ZrTi2MoN4 (space group R3m)
functional: PBEsol
formation energy: -1.52 eV per atom

HfCoNiSi2 (space group #5)
functional: PBE
volume: 13.6 Å³ per atom